Simulation summary

Q: What does HSE06-D3(BJ)//r2SCAN+rVV10 give for a full inhibitor layer of methanesulfonic acid (bound by MeSO3H + OH* → CH3SO3* + H2O) on a-SiO2 slab with 4.1 surface OH per nm² (1.45 nm² periodic slab, molecular surface concentration 3.4 nm⁻²) (remark: r2SCAN+rVV10 missed its lab check on layers' densities and losses; one patch of a glass that a learned potential made; the slab has a lower form)?
A: The mean reaction energy per molecule is -0.26 eV and the energy change on re-adsorption of the most loosely bound inhibitor molecule is -0.17 eV.

Q: What does transition-state theory on HSE06-D3(BJ)//r2SCAN+rVV10 give for tetrakis(dimethylamido)molybdenum adsorbed on a full inhibitor layer of acetic acid (bound by AcOH + NH2* → C2H3O2* + NH3; 4.3 per nm²), less one molecule per cell, on amorphous Si3N4 with 4.3×10¹⁴ cm⁻² NH2 and 4.3×10¹⁴ cm⁻² NH (A = 1.16 nm² per cell) (remark: not checked against measurements; one patch of a glass that a learned potential made; the slab has a lower form; with estimated vibrations)?
A: The Arrhenius parameter E_a of molecular desorption at 250 °C is 0.74 eV, the log10[k_des,mol (s⁻¹)] at 150 °C is 9.8, the log10[k_des,mol (s⁻¹)] at 250 °C is 11.5 and the log10[k_des,mol (s⁻¹)] at 350 °C is 12.6.

Task: estimate the DFT-r2SCAN result for an H atom (neighbours Ga at 1.64 Å (which has 4 O), In at 2.07 Å (5 O); nearest O at 2.49 and 2.49 Å) at an O vacancy holding one H (charge 0; as H on metal; the missing O was bonded to 2 In, 1 Ga and 1 Zn; nearest metals Ga at 2.1 Å, In at 2.2 Å, Zn at 2.3 Å, In at 2.3 Å and Zn at 3.3 Å) in amorphous InGaZnO4 (a-InGaZnO4) (remark: not checked against measurements; a learned potential made the glass; the structure isn't a minimum in HSE06; it may ionize in a larger cell; this form is never the stable one in HSE06).
Answer: Fermi contact term of the ¹H hyperfine interaction 36.4 MHz, principal value of A(¹H) with the smallest magnitude 30.5 MHz, A_mid(¹H) (hyperfine principal value of intermediate magnitude) 31.4 MHz and largest-magnitude principal value of the ¹H hyperfine tensor 47.3 MHz

Task: estimate the transition-state theory on rev-vdW-DF2//r2SCAN+rVV10 result for the reaction [C6H6N]* + MoCl5 → Cl* + [C6H6N]MoCl4 at a full inhibitor layer of aniline (bound by aniline + OH* → C6H6N* + H2O; 4.2 per nm²) on a-HfO2 slab with 6.7 surface OH per nm² (in-plane cell area 1.19 nm², pressure of the gas 10 Pa) (remark: not checked against measurements; from a constrained structure, not a true saddle; one patch of a glass that a learned potential made; the adsorbed precursor is ionized, so this holds only at about one per cell; with estimated vibrations).
Answer: activation energy of the reaction from the adsorbed state, from the local Arrhenius slope at 400 °C 1.26 eV and log k (base 10, k in s⁻¹) for the surface reaction from the adsorbed state at 400 °C 1.5

Task: estimate the transition-state theory on optB88-vdW//r2SCAN+rVV10 result for the reaction Ru(EtCp)2 → C14H17Ru* + H* (by C-H scission; Ru(EtCp)2 = bis(ethylcyclopentadienyl)ruthenium) at a full inhibitor layer of 1,3-dimethylimidazol-2-ylidene (bound by IMe → C5H7N2* + ½ H2; 3.8 per nm²) on bare Ru(0001) (1.57 nm² cell, gas at 10 Pa) (remark: not checked against measurements; a higher saddle may lie on the way; with estimated vibrations).
Answer: activation energy of the reaction from the adsorbed state, from the local Arrhenius slope at 250 °C 2.81 eV, log k (base 10, k in s⁻¹) for the surface reaction from the adsorbed state at 250 °C -14.2, log10 of the reverse rate constant in s⁻¹ at 250 °C 10.7 and log10 of the reaction probability at 250 °C -25.5

Q: What does PBEsol on HSE06 geometries give for the In_Si–In_Si pair in diamond cubic Si [Fd-3m] (charge -1, spin 1/2, about D3d symmetry, nucleus: Si with 4 Si at 2.34 to 2.36 Å, 7.55 Å from the atom with the most spin, mean of 6 alike)?
A: The ∫(ρ↑ − ρ↓) dV over the atom's Voronoi cell is 0.009 electrons.

Q: What does vdW-DF2 give for P(NMe2)3 adsorbed on bare Cu(111) (molecularly adsorbed at 1.14 per nm²) (remark: the same calculation in r2SCAN+rVV10 missed its lab check)?
A: The E_slab+ads − E_slab − E_ads,free is -0.83 eV.

Q: What does r2SCAN+rVV10 give for the reaction Ru(EtCp)2 → C14H17Ru* + H* (by C-H scission; Ru(EtCp)2 = bis(ethylcyclopentadienyl)ruthenium) at a full inhibitor layer of aniline (bound by aniline → C6H6N* + ½ H2; 2.6 per nm²) on clean (110) surface of molybdenum (A = 1.54 nm² per cell) (remark: not checked against measurements; an unconfirmed saddle)?
A: The apparent barrier (transition state vs. separated reactants) is 1.80 eV, the reaction barrier from the adsorbed state is 2.61 eV and the shift of the transition-state energy by the inhibitor, inhibited less uninhibited surface, each at its best site is 4.89 eV.